- MgRhIn in P42/mmc: DFT (r2SCAN) enthalpy of formation -0.51 eV per atom
- FeCoBe in I4mm: DFT (r2SCAN) incompressibility 163 GPa